Computed values

aqueous cleavage of the Si-Si bond of SiH2(OH)-SiH2PH2 (a cluster model of phosphorus-doped silicon) by F⁻, plus 3 explicit H2O, etchant conc. 1 M, proceeding associatively
functional: PBE0-D3(BJ)/SMD//B3LYP-D4
remark: this method missed its lab check
Gibbs energy barrier at 25 °C (largest rise from the reactants or any minimum reached first): 55.9 kJ/mol
log10 of the Eyring rate per bond in s⁻¹ (25 °C, 1 mol/L of etchant): 3.0

aqueous oxidation of the Si-Si bond of Si(OSiH3)2(SiH3)-SiH3 (a cluster model of silicon under its native oxide) by H2O2, 1 M etchant, +3 explicit H2O, multi-step oxidation
functional: PBE0-D3(BJ)/SMD//B3LYP-D4
remark: this method missed its lab check
Gibbs energy barrier at 25 °C (largest rise from the reactants or any minimum reached first): 87.9 kJ/mol
log10 of the Eyring rate per bond in s⁻¹ (25 °C, 1 mol/L of etchant): -2.6

cleavage of the In–P bond by HCl in water for the In(OH)<sub>2</sub>(H<sub>2</sub>O)-PH<sub>2</sub> cluster model of InP, pathway with the new ligand coordinating to the metal first, 3 additional explicit waters, preformed etchant complex at 1 mol/L
functional: PBE0-D3(BJ)/SMD//B3LYP-D4
remark: this method missed its lab check; the metal has fewer neighbors than in many solids, so may react far more easily than its film; the metal may hold too few waters; ωB97M-V's barriers on metals are below measured ones
Gibbs energy barrier at 25 °C (largest rise from the reactants or any minimum reached first): 82.8 kJ/mol
log10 of the Eyring rate per bond in s⁻¹ (25 °C, 1 mol/L of preassociated etchant): -1.7

InCl<sub>2</sub>(H<sub>2</sub>O)–NH<sub>2</sub> + H<sub>3</sub>O⁺(aq) (In–N acid hydrolysis, InN cluster model), explicit solvation by 3 extra waters, 1 molar etchant, hydrolytic mechanism
functional: LC-ωPBE-D3(BJ)/SMD//B3LYP-D4
remark: this method missed its lab check; the metal has fewer neighbors than in many solids, so may react far more easily than its film; the metal may hold too few waters; ωB97M-V's barriers on metals are below measured ones
Gibbs energy barrier at 25 °C (largest rise from the reactants or any minimum reached first): 63.5 kJ/mol
log10 of the Eyring rate per bond in s⁻¹ (25 °C, 1 mol/L of etchant): 1.7

aqueous HF + H<sub>3</sub>O⁺ etch step on SiN_x (cage cluster Si<sub>4</sub>(NH)<sub>6</sub>, Si-N bond broken at corner Si(NH<sub>2</sub>)-NH, other corners H-passivated), microsolvated by 3 additional H2O, c(preassociated etchant) = 1 mol/L, competing associative path, not the lowest path found
functional: PBE0-D3(BJ)/SMD//B3LYP-D4
remark: this method missed its lab check; ωB97M-V's Si-N barriers are far below those from measured etch rates
Gibbs energy barrier at 25 °C (largest rise from the reactants or any minimum reached first): 28.1 kJ/mol

aqueous cleavage of the Si-N bond of Si(SiH3)(NH2)2-NHSiH3 (a cluster model of silicon-rich nitride) by water, microsolvated by 3 additional waters, in pure water, associative channel
functional: ωB97M-V/C-PCM//B3LYP-D4
remark: this method missed its lab check; ωB97M-V's Si-N barriers are far below those from measured etch rates
Gibbs energy barrier at 25 °C (largest rise from the reactants or any minimum reached first): 76.8 kJ/mol
log10 of the Eyring rate per bond in s⁻¹ (25 °C, in pure water): -0.7

reaction of aqueous HF with Ge(SiH<sub>3</sub>)(OH)<sub>2</sub>-H (a cluster model of SiGe) that breaks the Ge-H bond, with 3 extra water molecules treated explicitly, 1 mol L⁻¹ etchant, direct pathway involving no adduct
functional: LC-ωPBE-D3(BJ)/SMD//B3LYP-D4
remark: this method missed its lab check; a lower path may exist; ωB97M-V's barriers for Ge and SiGe are far above those from measured etch rates
Gibbs energy barrier at 25 °C (largest rise from the reactants or any minimum reached first): 121.1 kJ/mol
log10 of the Eyring rate per bond in s⁻¹ (25 °C, 1 mol/L of etchant): -8.4

aqueous cleavage of the Si-H bond of Si(OSiH3)(SiH3)(OH)-H (a cluster model of silicon with oxygen) by OH⁻, plus 3 explicit H2O, etchant conc. 1 M, proceeding associatively
functional: r2SCAN-D4/SMD//B3LYP-D4
remark: this method missed its lab check
Gibbs energy barrier at 25 °C (largest rise from the reactants or any minimum reached first): 40.3 kJ/mol
log10 of the Eyring rate per bond in s⁻¹ (25 °C, 1 mol/L of etchant): 5.7

the aqueous cleavage of the Sn-O bond of Sn(OH)3-OSn(OH)3 (a cluster model of SnO2) by H3PO4, 3 further explicit waters, etchant at 1 mol/L, a path on which the metal first binds the new group
functional: PBE0-D3(BJ)/SMD//B3LYP-D4
remark: this method missed its lab check; rough, as its top isn't a saddle; the metal has fewer neighbors than in many solids, so may react far more easily than its film; the metal may hold too few waters; ωB97M-V's barriers on metals are below measured ones; forms with a further bridge, which can be much lower, were left out
Gibbs energy barrier at 25 °C (largest rise from the reactants or any minimum reached first): 35.9 kJ/mol
log10 of the Eyring rate per bond in s⁻¹ (25 °C, 1 mol/L of etchant): 6.5

the aqueous cleavage of the Ga-As bond of Ga(OH)2(H2O)-AsH2 (a cluster model of GaAs) by water, 4 further explicit waters, in pure water, hydrolysis
functional: r2SCAN-D4/SMD//B3LYP-D4
remark: this method missed its lab check; the metal has fewer neighbors than in many solids, so may react far more easily than its film; the metal may hold too few waters; ωB97M-V's barriers on metals are below measured ones
Gibbs energy barrier at 25 °C (largest rise from the reactants or any minimum reached first): 69.3 kJ/mol
log10 of the Eyring rate per bond in s⁻¹ (25 °C, in pure water): 0.7

Si–O bond cleavage in Si(OSiH<sub>3</sub>)(OH)<sub>2</sub>-OSiH<sub>3</sub> (a cluster model of SiO<sub>2</sub>) by HF<sub>2</sub>⁻ in aqueous solution, plus 3 explicit H2O, etchant conc. 1 M, proceeding associatively
functional: DLPNO-CCSD(T)/CBS//B3LYP-D4 plus ωB97M-V/SMD solvation
remark: this method missed its lab check
Gibbs energy barrier at 25 °C (largest rise from the reactants or any minimum reached first): 58.6 kJ/mol
log10 of the Eyring rate per bond in s⁻¹ (25 °C, 1 mol/L of etchant): 2.5

Si(CH<sub>3</sub>)<sub>3</sub>–NHSiH<sub>3</sub> + H<sub>3</sub>O⁺(aq) (Si–N acid hydrolysis, SiCN cluster model), plus 3 explicit H2O, etchant conc. 1 M, proceeding associatively
functional: LC-ωPBE-D3(BJ)/SMD//B3LYP-D4
remark: this method missed its lab check; ωB97M-V's Si-N barriers are far below those from measured etch rates
Gibbs energy barrier at 25 °C (largest rise from the reactants or any minimum reached first): 36.9 kJ/mol
log10 of the Eyring rate per bond in s⁻¹ (25 °C, 1 mol/L of etchant): 6.3

aq. H<sub>2</sub>O<sub>2</sub> oxidation of SiH<sub>3</sub>-GeH<sub>3</sub> (Si-Ge bond, SiGe cluster model), 1 M etchant, +3 explicit H2O, multi-step oxidation
functional: DLPNO-CCSD(T)/CBS//B3LYP-D4 plus ωB97M-V/SMD solvation
remark: this method missed its lab check; ωB97M-V's barriers for Ge and SiGe are far above those from measured etch rates
Gibbs energy barrier at 25 °C (largest rise from the reactants or any minimum reached first): 140.9 kJ/mol
log10 of the Eyring rate per bond in s⁻¹ (25 °C, 1 mol/L of etchant): -11.9

the aqueous cleavage of the Ga-O bond of Ga(OH)2(H2O)-OGa(OH)2(H2O) (a cluster model of Ga2O3) by HO2⁻ (keeping its O-O bond), 3 further explicit waters, etchant at 1 mol/L, a path on which the metal first binds the new group
functional: r2SCAN-D4/SMD//B3LYP-D4
remark: this method missed its lab check; the metal has fewer neighbors than in many solids, so may react far more easily than its film; the metal may hold too few waters; ωB97M-V's barriers on metals are below measured ones; forms with a further bridge, which can be much lower, were left out
Gibbs energy barrier at 25 °C (largest rise from the reactants or any minimum reached first): 39.8 kJ/mol
log10 of the Eyring rate per bond in s⁻¹ (25 °C, 1 mol/L of etchant): 5.8

the aqueous cleavage of the Ge-Sn bond of Ge(OH)3-SnH3 (a cluster model of GeSn) by HF2⁻, 3 further explicit waters, etchant at 1 mol/L, associative path
functional: PBE0-D3(BJ)/SMD//B3LYP-D4
remark: this method missed its lab check
Gibbs energy barrier at 25 °C (largest rise from the reactants or any minimum reached first): 110.4 kJ/mol
log10 of the Eyring rate per bond in s⁻¹ (25 °C, 1 mol/L of etchant): -6.5

reaction of the SiGe oxide model cluster Ge(OH)<sub>3</sub>-OSi(OH)<sub>3</sub> with HF and H<sub>3</sub>O⁺ in water that breaks the Ge–O bond, 3 extra explicit H2O, [preassociated etchant] = 1 M, associative mechanism
functional: LC-ωPBE-D3(BJ)/SMD//B3LYP-D4
remark: this method missed its lab check
Gibbs energy barrier at 25 °C (largest rise from the reactants or any minimum reached first): 37.0 kJ/mol
log10 of the Eyring rate per bond in s⁻¹ (25 °C, 1 mol/L of preassociated etchant): 6.3

aq. H<sub>2</sub>O<sub>2</sub> oxidation of GaCl<sub>2</sub>(H<sub>2</sub>O)-NH<sub>2</sub> (Ga-N bond, GaN cluster model), 1 M etchant, +3 explicit H2O, multi-step oxidation
functional: LC-ωPBE-D3(BJ)/SMD//B3LYP-D4
remark: this method missed its lab check; the metal has fewer neighbors than in many solids, so may react far more easily than its film; the metal may hold too few waters; ωB97M-V's barriers on metals are below measured ones
Gibbs energy barrier at 25 °C (largest rise from the reactants or any minimum reached first): 194.1 kJ/mol
log10 of the Eyring rate per bond in s⁻¹ (25 °C, 1 mol/L of etchant): -21.2

aqueous Si–O hydrolysis (cluster: Si(OSiH<sub>3</sub>)(OH)<sub>2</sub>-OSiH<sub>3</sub>, model for: SiO<sub>2</sub>, reagent: H2O, assisting species: H<sub>3</sub>PO<sub>4</sub>), 1 M etchant, 3 more waters treated explicitly, associative channel, distinct from the lowest-lying path found
functional: r2SCAN-D4/SMD//B3LYP-D4
remark: this method missed its lab check
Gibbs energy barrier at 25 °C (largest rise from the reactants or any minimum reached first): 75.0 kJ/mol

SiON wet-etch step in which F⁻ cleaves the Si-N bond of the model cluster Si(NHSiH<sub>3</sub>)(OSiH<sub>3</sub>)(OH)-NHSiH<sub>3</sub> in water, plus 3 explicit H2O, etchant conc. 1 M, proceeding associatively
functional: PBE0-D3(BJ)/SMD//B3LYP-D4
remark: this method missed its lab check; ωB97M-V's Si-N barriers are far below those from measured etch rates
Gibbs energy barrier at 25 °C (largest rise from the reactants or any minimum reached first): 65.7 kJ/mol
log10 of the Eyring rate per bond in s⁻¹ (25 °C, 1 mol/L of etchant): 1.3

the aqueous cleavage of the Si-O bond of Si(OH)F2-OSiH3 (a cluster model of SiO2) by water, 3 further explicit waters, in pure water, associative path
functional: DLPNO-CCSD(T)/CBS//B3LYP-D4 plus ωB97M-V/SMD solvation
remark: this method missed its lab check
Gibbs energy barrier at 25 °C (largest rise from the reactants or any minimum reached first): 50.2 kJ/mol
log10 of the Eyring rate per bond in s⁻¹ (25 °C, in pure water): 4.0

the aqueous cleavage of the Si-N bond of SiF3-NH2 (a cluster model of silicon nitride) by HF with H3O⁺, 3 further explicit waters, etchant at 1 mol/L, its parts already together, associative path
functional: LC-ωPBE-D3(BJ)/SMD//B3LYP-D4
remark: this method missed its lab check; ωB97M-V's Si-N barriers are far below those from measured etch rates
Gibbs energy barrier at 25 °C (largest rise from the reactants or any minimum reached first): 80.8 kJ/mol
log10 of the Eyring rate per bond in s⁻¹ (25 °C, 1 mol/L of preassociated etchant): -1.4

cleavage of the Si–O bond by HF in water for the Si(OSiH<sub>3</sub>)F<sub>2</sub>-OSiH<sub>3</sub> cluster model of SiO<sub>2</sub>, no further explicit waters, etchant at 1 mol/L, associative path
functional: ωB97M-V/SMD//B3LYP-D4
remark: this method missed its lab check
Gibbs energy barrier at 25 °C (largest rise from the reactants or any minimum reached first): 107.8 kJ/mol
log10 of the Eyring rate per bond in s⁻¹ (25 °C, 1 mol/L of etchant): -6.1
log10 of the second-order Eyring rate constant per bond in L mol⁻¹ s⁻¹ (25 °C, dilute limit): -6.1

aqueous cleavage of the Si-O bond of Si(OH)3-OB(OH)3⁻ (a cluster model of borosilicate glass) by acid hydrolysis with H3O⁺, plus 3 explicit H2O, etchant conc. 1 M, proceeding associatively
functional: ωB97M-V/SMD//B3LYP-D4
remark: this method missed its lab check
Gibbs energy barrier at 25 °C (largest rise from the reactants or any minimum reached first): 64.6 kJ/mol
log10 of the Eyring rate per bond in s⁻¹ (25 °C, 1 mol/L of etchant): 1.5
log10 of the second-order Eyring rate constant per bond in L mol⁻¹ s⁻¹ (25 °C, dilute limit): 4.9

aqueous cleavage of the Hf-O bond of Hf(OH)3-OAl(OH)2(H2O) (a cluster model of doped or mixed HfO2) by acid hydrolysis with H3O⁺, explicit solvation by 3 extra waters, 1 molar etchant, hydrolytic mechanism
functional: LC-ωPBE-D3(BJ)/SMD//B3LYP-D4
remark: this method missed its lab check; the metal has fewer neighbors than in many solids, so may react far more easily than its film; the metal may hold too few waters; ωB97M-V's barriers on metals are below measured ones; forms with a further bridge, which can be much lower, were left out
Gibbs energy barrier at 25 °C (largest rise from the reactants or any minimum reached first): 48.3 kJ/mol
log10 of the Eyring rate per bond in s⁻¹ (25 °C, 1 mol/L of etchant): 4.3